Calculated properties

## TlCuZn12S14 (P1), (431) surface
r2SCAN meta-GGA results
γ_surf: 0.53 J m⁻²

## Co6NbTe4 (P4/mmm)
r2SCAN meta-GGA results
volume: 19.7 Å³/atom

## Y5Zr3N8 (R-3m)
r2SCAN+rVV10 results
enthalpy of formation: -2.05 eV/atom

## AgZnSiBO5 (I-4)
a learned potential, on a structure that the potential relaxed and DFT didn't results
equilibrium volume V0 from ML force field relaxation only (no DFT relaxation): 14.96 Å³/atom
MLFF formation energy E_form of the MLFF-optimised structure without DFT re-optimisation: -2.156 eV/atom
ML-potential decomposition energy (negative if stable, structure relaxed by the potential and not by DFT): 116 meV per atom

## Ge3Te2O12 (P213)
HSE06 hybrid DFT results
calculated lowest direct bandgap: 4.00 eV
calculated band gap with SOC: 3.93 eV
mass density: 4.36 g/cc
formation energy with respect to competing phases: 44 meV per atom

## zinc titanium nitride (ZnTiN2) (P21)
r2SCAN+rVV10 results
enthalpy of formation: -1.07 eV/atom

## HfMoCo2Si2 (Pmn21)
r2SCAN+rVV10 results
volume: 13.1 Å³/atom

## HgTa2S4 (P1)
r2SCAN+rVV10 results
mass density: 7.80 g/cc
formation energy with respect to competing phases: 5 meV per atom
cohesive energy: 5.29 eV/atom
N(EF): 0.34 per eV per atom

## CaFeCoSi2 (I-4m2)
r2SCAN meta-GGA results
remark: the magnetic order is undecided
magnetic moment: 0.00 Bohr magnetons per atom

## magnesium hexafluorostannate (MgSnF6) (R-3)
r2SCAN meta-GGA results
remark: or more
minimum CB to CB+1 separation ΔE_min around the CBM: 5.00 eV
energy separation to the next conduction band at the CBM: 5.00 eV

## MgNiIr (Imma)
r2SCAN meta-GGA results
remark: the magnetic order is undecided
magnetic moment: 0.02 Bohr magnetons per atom

## ZnAl2SiN4 (Pmn21), (010) surface
r2SCAN meta-GGA results
γ_surf: 2.21 J m⁻²